DFT results

| formula | case | theory | remark | result |
|---|---|---|---|---|
| Si solute diffusion along the fcc-Al Σ7 (321)/[-111] symmetric tilt GB | - | r2SCAN | this method missed its lab check | energy of substitutional Si above the most favourable Si configuration there 0.00 eV; relative energy of the substitutional Si–vacancy pair on Al sites, referenced to the most stable Si state there 0.33 eV; Si interstitial(cy) energy relative to the Si ground-state configuration there 0.25 eV |
| Si diffusion along the coincidence interface of Ru(0001) with Si-terminated 3C-SiC(111) | surface cell ratio 4:3, misorientation 30°, ε1 = 1.4% and ε2 = 1.4% in SiC | PBEsol | the same calculation in r2SCAN missed its lab check; an idealized interface | energy of substitutional Si above the most favourable Si configuration there 0.00 eV; relative energy of the substitutional Si–vacancy pair on Ru sites, referenced to the most stable Si state there 1.78 eV; Si interstitial(cy) energy relative to the Si ground-state configuration there 2.40 eV |